Calculated properties

[r2SCAN+rVV10] regular Si-O bond near the interface of Si4O5N2 on Si(001), 0.7 Å into the Si from interface 1, total charge 0, reaction: Si-O + H2 → Si-H + H-O (remark: one path at one site in one model; not checked against measurements): energy of the initial state relative to the neutral site alone and H2 in the gas = 0.39 eV, energy of the transition state relative to the neutral site alone and H2 in the gas = 1.62 eV, energy of the final state relative to the neutral site alone and H2 in the gas = 0.40 eV
[DFT (r2SCAN)] beta-SiC, P(C) defect, charge +1: displacement of P from the lattice site = 0.00 Å
[DFT (r2SCAN)] a-InGaZnO4 obtained at a quenching rate of 3 K ps⁻¹, In atom (neighbours O at 2.12, 2.13, 2.14, 2.15, 2.27 and 2.32 Å; nearest metal Ga at 3.18 Å; 4.86 Å from the defect) at an O vacancy (charge +1; the missing O was bonded to 2 In and 1 Zn; nearest metals Zn at 1.9 Å, In at 2.0 Å, In at 2.0 Å, Ga at 3.3 Å and Zn at 3.6 Å) (remark: a learned potential made the glass; this form is never the stable one in HSE06): net s spin on the atom (in its PAW sphere) = 0.005 electrons, net p spin on the atom (in its PAW sphere) = 0.003 electrons, net d spin on the atom (in its PAW sphere) = 0.002 electrons
[ωB97M-V//PBE0-D3(BJ)] gas-phase reaction CuI → Cu + I (remark: not checked against measurements): reaction enthalpy at 298 K = 269.5 kJ/mol
[optB88-vdW//rev-vdW-DF2] BH2OH(ads) on Mo(321) (remark: the same calculation in rev-vdW-DF2 missed its lab check on binding energies): harmonic free energy of adsorption at 10 Pa (200 °C) = -0.71 eV, harmonic free energy of adsorption at 10 Pa (300 °C) = -0.45 eV, harmonic free energy of adsorption at 10 Pa (400 °C) = -0.18 eV
[DFT (r2SCAN)] a-InGaZnO (In:Ga:Zn = 1:3:6), O atom (bonded to 3 Ga and 1 Zn at 1.91 to 2.34 Å), defect-free, quenched sample 1 (remark: such values missed their lab check; a learned potential made the glass): quadrupole coupling C_Q of ¹⁷O = -2.45 MHz, field-gradient asymmetry η = 0.53
[CCSD(T)//PBE0-D3(BJ)] gas-phase reaction La(NEt2)3 → La(NHEt)(NEt2)2 + C2H4 (remark: not checked against measurements): reaction enthalpy at 298 K = 79.7 kJ/mol
[ωB97M-V//r2SCAN+rVV10] hydroxylated m-ZrO2(-111), bridging OH coverage 4.5 nm⁻², 3-hexyne adsorbed, 1.33 nm² cell (remark: not checked against measurements): molecular adsorption energy (negative if bound) = -0.86 eV
[DFT (r2SCAN)] α-quartz SiO2 [P3221, trigonal], H(i)-O(i) pair, in its lowest form at each charge (remark: the supercell may bias an open shell's anisotropy; not checked against measurements): lowest principal value of the elastic dipole (positive if it expands the crystal) (charge 0) = 2.2 eV, middle principal value of the elastic dipole (positive if it expands the crystal) (charge 0) = 4.8 eV, highest principal value of the elastic dipole (positive if it expands the crystal) (charge 0) = 6.1 eV
[harmonic transition-state theory on r2SCAN+rVV10//rev-vdW-DF2] elementary step CF3C(O)CCOH* + * → CF3C(O)CCO* + H* on Ir(211) (remark: the same calculation in rev-vdW-DF2 missed its lab check on barriers): log10 of the forward rate constant in s⁻¹ (200 °C) = 5.7, log10 of the forward rate constant in s⁻¹ (300 °C) = 7.0, log10 of the forward rate constant in s⁻¹ (400 °C) = 8.0, log10 of the backward rate constant in s⁻¹ (300 °C, per site at unit coverages) = 1.7, log10 of the reaction probability per collision from the gas (300 °C) = 0.0
[harmonic transition-state theory on optB88-vdW//rev-vdW-DF2] the reaction NH* → H* + N* on Al-terminated RuAl(100) (remark: the same calculation in rev-vdW-DF2 missed its lab check on barriers): log10 of the forward rate constant in s⁻¹ (200 °C) = -3.0, log10 of the forward rate constant in s⁻¹ (300 °C) = -0.2, log10 of the forward rate constant in s⁻¹ (400 °C) = 1.8, log10 of the backward rate constant in s⁻¹ (300 °C, per site at unit coverages) = 0.5
[r2SCAN+rVV10//rev-vdW-DF2] the reaction Al(CH3CH(CH2)CH3)(CH3)* → Al(CH3)* + CH3CH(CH2)CH3* on Al-terminated Al3Ti(110) (remark: this method puts whole depositions too far uphill): reaction energy (each species adsorbed separately) = 0.05 eV
[transition-state theory on optB88-vdW//r2SCAN+rVV10] bare W(110), reaction Hthd → thd* + H* (by O-H scission; Hthd = 2,2,6,6-tetramethyl-3,5-heptanedione (enol)), 1.48 nm² cell, gas at 10 Pa (remark: r2SCAN+rVV10 missed its lab check on sticking probabilities; with estimated vibrations): log10 of the net rate per site in s⁻¹, ignoring competing reactions (150 °C) = 3.3, log10 of the net rate per site in s⁻¹, ignoring competing reactions (250 °C) = 4.2, log10 of the net rate per site in s⁻¹, ignoring competing reactions (350 °C) = 4.2, log10 of the net rate per site in s⁻¹, ignoring competing reactions (450 °C) = 4.2
[DFT (r2SCAN)] zinc blende AlN co-doped with 4.17% Mg and 4.17% Ti on the cation sites, stress-free, one quasi-random Al44Mg2Ti2N48 cell (remark: the same calculation in HSE06 missed its lab check): calculated band gap (counting any defect levels) = 2.63 eV
[transition-state theory on rev-vdW-DF2//r2SCAN+rVV10] O-precovered Ru(0001) (0.25 ML, hcp hollows, 2×2 overlayer), reaction H2S → SH* + H* (dissociative adsorption), 1.01 nm² cell (remark: r2SCAN+rVV10 missed its lab check on barriers): log10 of the rate constant of crossing the barrier in s⁻¹ (from the adsorbed state, 100 °C) = 8.3, log10 of the rate constant of crossing the barrier in s⁻¹ (from the adsorbed state, 200 °C) = 9.3, log10 of the rate constant of crossing the barrier in s⁻¹ (from the adsorbed state, 300 °C) = 9.9, log10 of the rate constant of crossing the barrier in s⁻¹ (from the adsorbed state, 400 °C) = 10.4
[DFT (r2SCAN)] single-layer SnTe with the SnS-type structure, at +4% biaxial strain, relaxed from a polar start (remark: not checked against measurements): valence band maximum relative to the vacuum above = -4.811 eV, conduction band minimum relative to the vacuum above = -3.516 eV